Calculated properties

| compound | space group | case | functional | remark | result |
|---|---|---|---|---|---|
| Ag9Cu3Sn4 | Pm | Ge substituting for Sn (site 4 of 4), 1 in 8 | DFT-PBEsol | - | ΔE_sub 0.42 eV |
| Li3Nb2VCo3Al3 | Cc | - | DFT-r2SCAN | - | bulk modulus B_0 137 GPa |
| Y3AsS2(100) surface | Immm | 3.9 Å slab | rev-vdW-DF2 | - | electron work function 3.11 eV |
| Y4GaAsS2 | P2/m | neutral Ga_S (site 1 of 2), 32-atom host supercell | DFT (LDA) | - | DOS near E_F (about ±0.4 eV) 0.432 states/eV per atom |
| Ti5GeSb2 | C2/c | Si_Ge, 1 out of 4 | DFT-r2SCAN | - | ΔE_sub -0.31 eV |
| BeCu2SiS4 | I-42m | Cd_Cu, 1 out of 10 | DFT-r2SCAN | - | lattice parameter along the a axis 5.064 angstrom; c-axis lattice parameter 10.63 angstrom; ⟨d⟩ from the doped site to its 4 NNs 2.475 angstrom; change in cell volume per atom 2.681 % |
| MoCr3Rh4(100) surface | I4/mmm | 5.6 Å slab | DFT-PBEsol | not the ground state; doubtful | DOS near E_F (about ±0.2 eV) 1.304 states/eV per atom; spin polarisation in the vicinity of the Fermi level 5.65 %; maximum local spin moment 2.689 μB |
| SrNi2Zn3 | P6/mmm | - | DFT-r2SCAN | - | V/N 16.4 Å³ per atom |
| Ta4ReMo2Ir | Pmmm | - | DFT-HSE06 | - | DOS near E_F (about ±0.4 eV) 0.318 states/eV per atom; polycrystalline shear modulus in the Voigt-Reuss-Hill approximation 134.9 GPa; Hill-averaged Young's modulus 348.2 GPa; maximum phonon frequency at Γ (simulation cell) 251.9 1/cm; Voigt-Reuss-Hill Poisson ratio ν_VRH 0.291; polycrystalline P-wave velocity 5.260 km/s |
| Au4In3Sn2Sb | P3m1 | - | DFT-r2SCAN | - | lattice parameter along the a axis 4.548 angstrom; c-axis lattice parameter 13.33 angstrom |
| W2MoSiC4 | P3m1 | - | r²SCAN+SOC | - | DOS near E_F (about ±0.4 eV) 0.479 states/eV per atom |
| La2AgSi3 | P-6m2 | - | DFT-PBEsol | - | V/N 22.0 Å³ per atom |
| Ba2AuP | Fm-3m | - | DFT-r2SCAN | - | enthalpy of formation -1.06 eV/atom |
| Ba6PdN | C2/m | - | r²SCAN+rVV10 | - | DOS near E_F (about ±0.4 eV) 0.956 states/eV per atom |
| TiRh3 | Pm-3m | Lu_Ti, dopant: Lu, 12.5% | DFT-PBEsol | - | DOS near E_F (about ±0.4 eV) 0.910 states/eV per atom |
| CdGaAsS | R3m | - | r²SCAN+rVV10 | - | calculated width of the largest electronic gap close to E_F 1.042 eV; calculated highest occupied to lowest unoccupied eigenvalue gap 1.042 eV |
| Hf2NiGeSi(010) surface | C2/m | 7.7 Å slab | DFT-PBEsol | - | calculated bandgap 0.00 eV |
| Ir2O2F3 | C2/c | - | DFT-PBEsol | - | lowest optical phonon frequency at Γ (imaginary shown as negative) 128.4 1/cm |
| Fe3Co4(001) surface | I4/mmm | 9.8 Å slab | PBEsol+DMFT | - | largest local d moment surviving at long times in the paramagnet 2.275 μB; maximum equal-time d-shell moment 2.592 μB |
| Ti4CuBi2(100) surface | I4/mcm | 10.5 Å slab | DFT-r2SCAN | - | average nearest-neighbor distance 2.642 angstrom; slab thickness between the outermost nuclei 9.252 angstrom; minimum atomic pair distance r_min 2.411 angstrom |
| FeIr2Rh(100) surface | I-4m2 | 5.6 Å slab | DFT-PBEsol | - | DOS near E_F (about ±0.2 eV) 1.498 states/eV per atom; spin polarisation in the vicinity of the Fermi level -7.94 %; maximum local spin moment 3.008 μB |
| SrH4O2Cl2 | C2/c | S_Cl, 1 out of 8 | RS-DDH | doubtful | calculated width of the largest electronic gap close to E_F 3.877 eV |
| Mg2YAg | F-43m | - | r²SCAN+D3(BJ)+SOC | - | DOS near E_F (about ±0.2 eV) 0.534 states/eV per atom; Fermi-surface average of v_F 4.604 10⁵ m/s |
| LiBC4N4 | P-43m | Ge_B, 1 out of 4 | DD-r²SCANH | - | net spin magnetic moment per cell 1 μB; maximum local spin moment 0.125 μB |